DFT results

Within r2SCAN ΔSCF on r2SCAN+rVV10 geometries, a C atom (in C3H8AlO2; bonded to H, O and 2 C) of the adsorbed product of the step O-AlMe(OiPr)* + H2O → O-Al(OH)(OiPr)* + CH4 (earlier: AlMe2(OiPr) monomer binds at O-H and loses Me as CH4) on hydroxylated α-Al2O3(0001), with 15.3 bridging OH per nm² (coverage 0.73 per nm²) (remark: not checked against measurements; the product may have lower forms) is found to have a core-level C 1s binding-energy shift (relative to C bonded to H, O and 2 C in gaseous AlMe2(OiPr)) of -1.38 eV, an initial-state part of the C 1s shift (relative to C bonded to H, O and 2 C in gaseous AlMe2(OiPr)) of -0.63 eV and a final-state (screening) part of the C 1s shift (relative to C bonded to H, O and 2 C in gaseous AlMe2(OiPr)) of -0.75 eV.
A C atom (in a molecule with no bond to the surface; bonded to 2 H and 2 C; 1.3 Å below the adsorbate-free surface's top heavy atom) of intact adsorbed BuSH on non-crystalline SiO2 carrying 4.1 OH per nm² of surface (adsorbed at an areal density of 0.69/nm²) was studied in PBEsol ΔSCF on r2SCAN+rVV10 geometries (remark: not checked against measurements; one small patch, and a learned potential made the glass; the surface is metastable, as it has a lower form), where its core-level C 1s binding-energy shift (relative to C bonded to 2 H and 2 C in gaseous BuSH, 1.52 and 1.53 Å from its heavy neighbours) equals -0.90 eV.
A C atom (in C4H10AlO; bonded to 3 H and C; one of 2 alike) of the adsorbed product of the step N-H* + AlMe2(OiPr) → N-AlMe(OiPr)* + CH4 on β-Si3N4 (0001) with surface densities of 6.0 nm⁻² for NH2 and 6.0 nm⁻² for NH (adsorbed at an areal density of 0.67/nm²) was studied in HSE06 ΔSCF on r2SCAN+rVV10 geometries (remark: not checked against measurements; the product may have lower forms), where its core-level C 1s binding-energy shift (relative to C bonded to 3 H and C in gaseous AlMe2(OiPr)) equals -1.58 eV.
A C atom (in C3H5O; bonded to O and C, and to Si and Ni of the surface) of reacted EtCOOH (split into C3H5O (on Ni and Si) and OH (on Si)) on clean (010)-oriented NiSi surface (Pnma convention, b shorter than a and c) (adsorbed at an areal density of 0.89/nm²) was studied in r2SCAN ΔSCF on r2SCAN+rVV10 geometries (remark: not checked against measurements; the thin slab distorts; the surface is metastable, as it has a lower form; other products may be lower), where its core-level C 1s binding-energy shift (relative to C bonded to 2 O and C in gaseous EtCOOH, after adding the adsorbate-free surface's work function) equals -6.02 eV, its initial-state part of the C 1s shift (relative to C bonded to 2 O and C in gaseous EtCOOH, after adding the adsorbate-free surface's work function) equals -1.18 eV and its final-state (screening) part of the C 1s shift (relative to C bonded to 2 O and C in gaseous EtCOOH, after adding the adsorbate-free surface's work function) equals -4.84 eV.
A C atom (bonded to 2 H, C and Al, and to Mo of the surface; one of 3 alike) of intact adsorbed AlEt3 on pristine Mo(110) (adsorbed at an areal density of 0.89/nm²) was studied in RPBE ΔSCF on r2SCAN+rVV10 geometries (remark: not checked against measurements; at best metastable, as a reacted form is lower), where its core-level C 1s binding-energy shift (relative to C bonded to 2 H, C and Al in gaseous AlEt3, after adding the adsorbate-free surface's work function) equals -1.27 eV.
Within r2SCAN ΔSCF on r2SCAN+rVV10 geometries, a C atom (bonded to 2 H and 2 C; one of 2 alike) of intact adsorbed BuOH on bare Ru(0001) (coverage 0.99 per nm²) (remark: not checked against measurements) is found to have a core-level C 1s binding-energy shift (relative to C bonded to 2 H and 2 C in gaseous BuOH, 1.52 and 1.52 Å from its heavy neighbours, after adding the adsorbate-free surface's work function) of -0.72 eV, an initial-state part of the C 1s shift (relative to C bonded to 2 H and 2 C in gaseous BuOH, 1.52 and 1.52 Å from its heavy neighbours, after adding the adsorbate-free surface's work function) of 1.55 eV and a final-state (screening) part of the C 1s shift (relative to C bonded to 2 H and 2 C in gaseous BuOH, 1.52 and 1.52 Å from its heavy neighbours, after adding the adsorbate-free surface's work function) of -2.27 eV.
Within r2SCAN ΔSCF on r2SCAN+rVV10 geometries, a C atom (in C2H5O; bonded to 2 H, O and C) of reacted Si(OEt)4 (split into C6H15O3Si (on O and Zn) and C2H5O (on Zn)) on clean amorphous InGaZnO4 (adsorbed at an areal density of 0.86/nm²) (remark: not checked against measurements; one small patch, and a learned potential made the glass; other products may be lower) is found to have a core-level C 1s binding-energy shift (relative to C bonded to 2 H, O and C in gaseous Si(OEt)4) of -0.13 eV, an initial-state part of the C 1s shift (relative to C bonded to 2 H, O and C in gaseous Si(OEt)4) of 0.95 eV and a final-state (screening) part of the C 1s shift (relative to C bonded to 2 H, O and C in gaseous Si(OEt)4) of -1.08 eV.
A C atom (in C8H25HfN4; bonded to 3 H and N; C-N 1.47 Å; one of 2 alike) of reacted Hf(NMe2)4 (turned into C8H25HfN4 (with H from the slab, on Hf and O)) on hydroxylated monoclinic HfO2(001), with 7.6 bridging OH per nm² (coverage 0.95 per nm²) was studied in PBEsol ΔSCF on r2SCAN+rVV10 geometries (remark: not checked against measurements; other products may be lower), where its core-level C 1s binding-energy shift (relative to C bonded to 3 H and N in gaseous Hf(NMe2)4) equals -1.03 eV.
Within PBEsol ΔSCF on r2SCAN+rVV10 geometries, a C atom (bonded to 3 H and C) of intact adsorbed EtOH on bare GaN(10-10) (coverage 1.01 per nm²) (remark: not checked against measurements; at best metastable, as a reacted form is lower) is found to have a core-level C 1s binding-energy shift (relative to C bonded to 3 H and C in gaseous EtOH) of -0.74 eV.
The complex formed by C at the S position and the W vacancy in 2H-WS2 [P63/mmc] (2H polytype, at the measured lattice, charge 0, atom: C with 3 S at 1.79 to 1.81 Å and 2 W at 2.21 to 2.62 Å, part of the defect) was studied in r2SCAN ΔSCF (remark: such values missed their lab check), where its core-level C 1s binding-energy shift (relative to C on S's site at charge -2) equals 5.04 eV, its initial-state part of the C 1s shift (relative to C on S's site at charge -2) equals 4.73 eV and its final-state (screening) part of the C 1s shift (relative to C on S's site at charge -2) equals 0.31 eV.
Within PBEsol ΔSCF on r2SCAN+rVV10 geometries, a C atom (bonded to O and Co; one of 6 alike) of intact adsorbed dicobalt hexacarbonyl tert-butylacetylene on Ir(111), with a quarter layer of O in fcc hollows (2×2) (coverage 0.98 per nm²) (remark: not checked against measurements; at best metastable, as a reacted form is lower) is found to have a core-level C 1s binding-energy shift (relative to C bonded to O and Co in gaseous CCTBA, after adding the adsorbate-free surface's work function) of -1.14 eV.
A C atom (bonded to 2 H, O and C) of intact adsorbed EtOH on pristine Cu(100) (adsorbed at an areal density of 0.99/nm²) was studied in PBEsol ΔSCF on r2SCAN+rVV10 geometries (remark: not checked against measurements), where its core-level C 1s binding-energy shift (relative to C bonded to 2 H, O and C in gaseous EtOH, after adding the adsorbate-free surface's work function) equals -1.19 eV.